Calculated properties

Within r2SCAN+rVV10, SiF4 adsorbed on β-Si3N4(0001) with 6.0 OH and 6.0 NH per nm² (coverage 0.67 per nm², intact) (remark: the surface is metastable, as it has a lower form) is found to have a shortest nonbonded distance from adsorbate Si to surface O of 3.15 Å and a largest change in Si-F bond length on adsorption of 0.012 Å.

the ligand exchange [Pt(H2O)4]²⁺ + C3H2O4²⁻ ⇄ [Pt(C3H2O4)(H2O)2]⁰ + 2 H2O in aqueous medium (ligand, in any protonation state: malonate) was studied in ωB97M-V/SMD//B3LYP-D4 with 12 explicit outer waters plus a DLPNO-CCSD(T) correction found without them (remark: the same calculation in ωB97M-V/SMD missed its lab check; the method's mean absolute error on like measurements is 2.3 log units), where its log10 of the binding constant at 25 °C equals 13.0.

SiCl3I* → SiCl3* + I* on the Si-terminated (10-11) surface of hexagonal MoSi2 was studied in optB88-vdW//rev-vdW-DF2 (remark: the same calculation in rev-vdW-DF2 missed its lab check), where its activation barrier from the adsorbed reactant equals 0.35 eV and its energy of the transition state relative to the gas-phase reactant equals -0.30 eV.

Within rev-vdW-DF2, Si(ads) on the Ru (10-10) facet (1.4 Si atoms/nm², most stable site) is found to have a height of Si above the clean surface's top atoms of 1.31 Å, a distance from Si to the nearest Ru of 2.45 Å and a Bader charge of Si of 0.36 e.

Within HSE06 on r2SCAN+rVV10 geometries, monoclinic (P21/c) ZrO2 with Mg on 3.12% of the cation sites and compensating vacancies on 1.56% of the O sites (stress-free, one quasi-random Zr31MgO63 cell) (remark: not checked against measurements) is found to have a highest filled level relative to the polar Pca21 phase's (aligned at the anions) of 0.00 eV and a lowest empty level relative to the polar Pca21 phase's (aligned at the anions) of -0.04 eV.

Within r2SCAN with spin–orbit coupling + Boltzmann transport with a constant mean free path, SnTa3S6 (P6_3/mcm, #193) (r2SCAN structure) (remark: not checked against measurements) is found to have a transverse orbital magnetoresistance Δρ/ρ (averaged over three axes, with field times mean free path at 100 T nm) of 2.7 %, a transverse orbital magnetoresistance Δρ/ρ (averaged over three axes, with field times mean free path at 1000 T nm) of 71 %, a longitudinal orbital magnetoresistance Δρ/ρ (averaged over three axes, with field times mean free path at 100 T nm) of 0.039 % and a longitudinal orbital magnetoresistance Δρ/ρ (averaged over three axes, with field times mean free path at 1000 T nm) of 0.40 %.

Within HISS, the F dopant at the O site of amorphous In-Zn-O with cation ratio In:Zn = 1:1 (at an O site originally bonded to Zn at 1.93 Å, In at 2.11 Å, In at 2.13 Å, In at 2.62 Å) (remark: a learned potential made the glass; not checked against measurements; one site in one model) is found to have a transition level below conduction band (+1/-1) of -1.21 eV.

Within transition-state theory on rev-vdW-DF2//r2SCAN+rVV10, the etch step *ReF3 + *F → ReF4(g) (the Re is an adatom, and takes F from the terrace) on Re(0001) with a terrace F coverage of 8.6 nm⁻² (1.05 nm² cell) (remark: not checked against measurements; its electronic state is in doubt; the products lie above the transition state) is found to have a log10 of the rate constant of crossing the barrier in s⁻¹ (25 °C) of 5.6, a log10 of the rate constant of crossing the barrier in s⁻¹ (250 °C) of 8.7 and a log10 of the rate constant of crossing the barrier in s⁻¹ (600 °C) of 10.4.

the gas-phase DEA pathway of InH3(OH2) with InH3⁻ as the ionic fragment and H2O as the neutral fragment was studied in ωB97M-V//ωB97X-D3(BJ) (remark: not checked against measurements), where its thermochemical threshold energy at 0 K equals -0.08 eV.

Within HSE06 on r2SCAN geometries, an O atom (bonded to 4 In; 3.21 Å from the defect) at an O vacancy holding two H (charge 0; as two H on metals; the missing O was bonded to 2 In, 1 Ga and 1 Zn; nearest metals Zn at 1.9 Å, Ga at 2.1 Å, In at 2.5 Å, In at 3.1 Å and In at 3.6 Å) in non-crystalline In–Ga–Zn oxide with [In]:[Ga]:[Zn] = 3:2:1 (remark: such values missed their lab check; a learned potential made the glass) is found to have a quadrupole coupling C_Q of ¹⁷O of 2.42 MHz.

Within ωB97X-D3(BJ), gaseous CH2FCHF⁺ (singlet, cation of: 1,2-difluoroethyl radical) is found to have a zero-point energy of 1.307 eV, a lowest harmonic wavenumber of 218 cm-1 and a highest harmonic wavenumber of 3147 cm-1.

Within HSE06-D3(BJ)//r2SCAN+rVV10, the reaction Mg(OCH3)* + Cl* → Mg vacancy + MgCl(OCH3)(g) at a top Mg atom (originally bonded to 5 Cl) on (10-14) surface of MgCl2 (1.56 nm² cell) (remark: not checked against measurements) is found to have a desorption energy of the etch product of 4.05 eV.

the gas-phase dissociation GeMe2I2 → GeMeI2 + CH3 was studied in B2GP-PLYP-D3(BJ)//ωB97X-D3(BJ) (remark: not checked against measurements), where its bond dissociation energy at 0 K equals 3.15 eV.

Within ωB97M-V/SMD//B3LYP-D4, HCl-mediated Si–O bond scission in the SiO2 model cluster Si(OH)F2-OSiH3 in water (3 further explicit waters, etchant at 1 mol/L, its parts already together, associative path) (remark: this method missed its lab check) is found to have a gas-phase electronic part of the Gibbs energy barrier at 25 °C of -8.3 kJ/mol, a continuum solvation part of the Gibbs energy barrier at 25 °C of 38.5 kJ/mol, a zero-point part of the Gibbs energy barrier at 25 °C of 3.8 kJ/mol, a thermal enthalpy part of the Gibbs energy barrier at 25 °C of 3.9 kJ/mol and an entropic (-TΔS) part of the Gibbs energy barrier at 25 °C of 44.1 kJ/mol.

C on Si's site next to interstitial H in α-quartz SiO2 (P3221) (charge +1, C1 symmetry, atom: the defect's H, with 1 O as neighbours) was studied in r2SCAN, where its on-site force constant (stiffest axis, with all other atoms held) equals 47.5 eV/Å², its on-site force constant (middle axis, with all other atoms held) equals 3.47 eV/Å², its on-site force constant (softest axis, with all other atoms held) equals 0.73 eV/Å² and its harmonic zero-point energy with H less that with D equals 88 meV.

Vacancy-mediated migration of Cu in titanium monocarbide (TiC) (Fm-3m, #225) (on C's site, paired with a vacancy of C) was studied in r2SCAN, where its Bader charge of Cu (at the transition state) equals -0.58 e, its magnetic moment of Cu (at the transition state) equals 0.0 μB, its relaxation volume (at the transition state) equals 15.0 Å³, its shortest Cu-C distance (at the transition state) equals 2.04 Å and its shortest Cu-Ti distance (at the transition state) equals 2.30 Å.

The N_O-v_O complex in hafnium orthosilicate (HfSiO4) (I4_1/amd, #141) (charge 0, spin 1/2, about Cs symmetry, nucleus: Si with 4 O at 1.63 to 1.65 Å, 5.5 Å from the atom with the most spin) was studied in HSE06 (remark: this charge is never the stable one; the isotropic part lacks core polarization), where its isotropic ²⁹Si hyperfine coupling a equals -11.7 MHz and its axial ²⁹Si hyperfine coupling b (A∥ = a + 2b) equals -0.51 MHz.

Within r2SCAN, platinum (Pt) (Fm-3m, #225) (in tension along [110], other stresses relaxed) (remark: a lower, probably false magnetic state was set aside) is found to have a volume change (at 5% tensile strain) of 0.5 %.

Within PBEsol, polar orthorhombic (Pca21) HfO2 with N on 6.25% of the anion sites and compensating vacancies on 3.12% of the O sites (stress-free, Hf32O58N4 cell, single domain, axis 1 the long one and 3 along the polarization as counted from fluorite) (remark: not checked against measurements) is found to have a piezoelectric constant d33 of -0.3 pm/V, a piezoelectric constant d31 of -0.3 pm/V, a piezoelectric constant d32 of -1.9 pm/V, a piezoelectric constant d15 of -0.8 pm/V, a piezoelectric constant d24 of 12.7 pm/V and a piezoelectric constant d33,f of a clamped film (along c) of -1.01 pm/V.

breakdown of Co(CH3)Cl already adsorbed on Al/Co-terminated CoAl(110) into CoCl* and CH3* was studied in harmonic transition-state theory on rev-vdW-DF2 (remark: this method missed its lab check on barriers; the program warned about an electronic state), where its log10 of the backward rate constant in s⁻¹ (300 °C, per site at unit coverages) equals 7.3.

Within CCSD(T)//ωB97X-D3(BJ), the gas-phase dissociation WOCl → WO + Cl (remark: not checked against measurements; some of this molecule's thresholds have a large triples correction; a ground state's spin is unsure) is found to have a bond dissociation energy at 0 K of 4.36 eV.

TiNF_ad → TiN_ad + F_ad on the (100) facet of TiN terminated by both N and Ti was studied in RPBE//rev-vdW-DF2, where its activation barrier from the adsorbed reactant equals 1.72 eV.

A surface Si atom (bonded to 3 Si, and to C of the adsorbate; 0.2 Å below the adsorbate-free surface's top heavy atom) beside reacted SiMe3(OMe) (split into C3H9OSi (on Si) and CH3 (on Si)) on bare Si(100) slab with p(2×2) dimer buckling (coverage 0.85 per nm²) was studied in r2SCAN on r2SCAN+rVV10 geometries (remark: other products may be lower), where its Bader charge of Si (ground state) equals 0.86 e and its Bader charge of Si (with the core hole, counting its charge) equals -0.67 e.

The reaction [C4H9N]H* + HfCl4 → [C4H9N]HfCl3* + HCl at a full inhibitor layer of butylamine (bound by BuNH2 → C4H10N* + ½ H2; 6.1 per nm²), less one molecule per cell, on bare W(110) (1.48 nm² cell) was studied in rev-vdW-DF2//r2SCAN+rVV10 (remark: not checked against measurements; the separated products may be too high), where its reaction energy (from the separated reactants to the separated products) equals 1.46 eV.